Calculated properties

formula & symmetry & theory & result \\
\hline
MnAuSb$_{2}$ & Pm & r2SCAN & elastic constant (C44) 16.8 GPa; elastic constant (C55) 15.9 GPa; elastic constant (C66) 50.0 GPa; elastic constant (C15) -4.5 GPa; elastic constant (C25) 1.9 GPa; elastic constant (C35) -12.4 GPa \\
SrAgAl2 & Cmcm & r2SCAN & elastic constant (C11) 116 GPa; elastic constant (C12) 26.7 GPa; elastic constant (C13) 43.5 GPa; elastic constant (C22) 73.7 GPa; elastic constant (C23) 12.6 GPa; elastic constant (C33) 92.0 GPa \\
Sr2Sb2O2S3 & C2/m & r2SCAN & elastic constant (C11) 74.7 GPa; elastic constant (C12) 34.2 GPa; elastic constant (C13) 29.4 GPa; elastic constant (C22) 113 GPa; elastic constant (C23) 23.3 GPa; elastic constant (C33) 88.1 GPa \\
BaPt3Cu2 & P6/mmm & r2SCAN & elastic constant (C11) 220 GPa; elastic constant (C12) 97.7 GPa; elastic constant (C13) 95.1 GPa; elastic constant (C33) 241 GPa; elastic constant (C44) 58.7 GPa \\
anti-Ruddlesden-Popper Ca$_{4}$Sb$_{2}$O & - & r2SCAN+rVV10 & elastic constant (C11) 115 GPa; elastic constant (C12) 26.4 GPa; elastic constant (C13) 29.0 GPa; elastic constant (C33) 99.4 GPa; elastic constant (C44) 32.0 GPa; elastic constant (C66) 46.6 GPa \\
LaMg$_{11}$Pt & C2/m & r2SCAN & elastic constant (C11) 83.8 GPa; elastic constant (C12) 29.2 GPa; elastic constant (C13) 24.5 GPa; elastic constant (C22) 80.9 GPa; elastic constant (C23) 35.9 GPa; elastic constant (C33) 84.8 GPa \\
C$_{2}$H$_{4}$NaO$_{6}$P & P2/c & r2SCAN+rVV10 & elastic constant (C11) 49.3 GPa; elastic constant (C12) 13.0 GPa; elastic constant (C13) 27.5 GPa; elastic constant (C22) 34.1 GPa; elastic constant (C23) 15.1 GPa; elastic constant (C33) 43.8 GPa \\
CaSn$_{3}$S$_{4}$ & Cmmm & r2SCAN & elastic constant (C11) 104 GPa; elastic constant (C12) 19.6 GPa; elastic constant (C13) 56.2 GPa; elastic constant (C22) 139 GPa; elastic constant (C23) 19.3 GPa; elastic constant (C33) 101 GPa \\